Simulation summary

smirnite (Bi2O5Te); r2SCAN; ε_∞ 5.15
HfY7La7BaO24 in P1; r2SCAN; ε_∞ 4.25; lowest optical phonon frequency at Γ 55 1/cm; maximum zone-center phonon frequency with LO-TO splitting 656 1/cm; average frequency ω_avg of the polar lattice vibrations 96 1/cm
Pb7Sb2F20 in C2/m; r2SCAN; ε_∞ 3.13
AuSiAs in R3m; HSE06+D3; ε_∞ 10.96; lowest optical phonon frequency at Γ 81 1/cm; maximum zone-center phonon frequency with LO-TO splitting 506 1/cm
LiGaTi2O6 in Cm; r2SCAN; ε_∞ 4.89; lowest optical phonon frequency at Γ 91 1/cm; maximum zone-center phonon frequency with LO-TO splitting 844 1/cm; wavenumber of the lowest infrared-active vibration 91 1/cm; birefringence in the static limit 4.74
VCrO4 in Pmn21; HSE06, on the structure from r2SCAN+U; ε_∞ 6.97
V3TaO10 in P4/n; r2SCAN; ε_∞ 5.51
Nb2Bi3LaPbO11Te in P21; r2SCAN; ε_∞ 7.69; lowest optical phonon frequency at Γ 25 1/cm; maximum zone-center phonon frequency with LO-TO splitting 871 1/cm
GeSiB2As4O13 in P1; HSE06; ε_∞ 2.31; lowest optical phonon frequency at Γ 27 1/cm; maximum zone-center phonon frequency with LO-TO splitting 1445 1/cm
AlGaLaN3 in Cc; r2SCAN; ε_∞ 5.95; lowest optical phonon frequency at Γ 96 1/cm; maximum zone-center phonon frequency with LO-TO splitting 788 1/cm; average frequency ω_avg of the polar lattice vibrations 187 1/cm
TaVO5 in Cc; r2SCAN+U; ε_∞ 6.03
ordered CsRb1.5K0.5TaO4 in R3; PBE0; ε_∞ 2.46; lowest optical phonon frequency at Γ 16 1/cm; maximum zone-center phonon frequency with LO-TO splitting 853 1/cm
NaAlSi6O(CN2)4N6 in P21; PBE0; ε_∞ 2.94; lowest optical phonon frequency at Γ 18 1/cm; maximum zone-center phonon frequency with LO-TO splitting 2400 1/cm
TiCu2O3 in Pmmn; r2SCAN+U; ε_∞ 7.85
CdGe4Te4Se in P3m1; r2SCANh; ε_∞ 19.75; lowest optical phonon frequency at Γ 22 1/cm; maximum zone-center phonon frequency with LO-TO splitting 194 1/cm
HfZnF6 in R-3; r2SCAN; ε_∞ 2.19; lowest optical phonon frequency at Γ 88 1/cm; maximum zone-center phonon frequency with LO-TO splitting 652 1/cm
NbScCa2O6 in R3; r2SCAN; ε_∞ 4.40; lowest optical phonon frequency at Γ 160 1/cm; maximum zone-center phonon frequency with LO-TO splitting 802 1/cm; average frequency ω_avg of the polar lattice vibrations 234 1/cm
CsHgScSe3 in P21/m; HSEsol; ε_∞ 5.92; lowest optical phonon frequency at Γ 30 1/cm; maximum zone-center phonon frequency with LO-TO splitting 279 1/cm
LaAg2Ti2NbO9 in Fmmm; r2SCANh; ε_∞ 5.96; lowest optical phonon frequency at Γ -148 1/cm; maximum zone-center phonon frequency with LO-TO splitting 942 1/cm
TiFe2O5 in Cmc21; HSE06, on the structure from r2SCAN+U; ε_∞ 5.16
Nb3TiHf2O9N3 in P21; HSE06; ε_∞ 6.56; lowest optical phonon frequency at Γ 66 1/cm; maximum zone-center phonon frequency with LO-TO splitting 864 1/cm
MoPO4 in Cmcm; HSE06, on the structure from r2SCAN+U; ε_∞ 3.51
Ba2K2TeO6 in C2/c; r2SCAN0; ε_∞ 3.03; lowest optical phonon frequency at Γ 67 1/cm; maximum zone-center phonon frequency with LO-TO splitting 681 1/cm
MoHg3O4 in P2/c; r2SCAN; ε_∞ 8.62
W2V2O11 in P-1; r2SCAN; ε_∞ 5.53; lowest optical phonon frequency at Γ 41 1/cm; maximum zone-center phonon frequency with LO-TO splitting 1076 1/cm; maximum principal-axis Born charge Z* for W 10.90 e; greatest of the three principal refractive indices 2.54
CoGeNb2O8 in C2/m; HSE06, on the structure from r2SCAN+U; ε_∞ 4.94
Ti2PoO6 in C2/c; HSE06; ε_∞ 5.83; lowest optical phonon frequency at Γ 65 1/cm; maximum zone-center phonon frequency with LO-TO splitting 783 1/cm
BAsO3 in P212121; r2SCAN; ε_∞ 2.86; lowest optical phonon frequency at Γ 49 1/cm; maximum zone-center phonon frequency with LO-TO splitting 1396 1/cm
BeSr4Si3B2O14 in P1; r2SCAN; ε_∞ 2.91; lowest optical phonon frequency at Γ 80 1/cm; maximum zone-center phonon frequency with LO-TO splitting 1209 1/cm
VMnO3 in Cc; HSE06, on the structure from r2SCAN+U; ε_∞ 6.52
ThLi2As2 in P-3m1; r2SCAN; ε_∞ 9.72; lowest optical phonon frequency at Γ 121 1/cm; maximum zone-center phonon frequency with LO-TO splitting 385 1/cm
TaTi2FeO8 in Cmmm; PBEsol+U, on the structure from r2SCAN+U; ε_∞ 7.35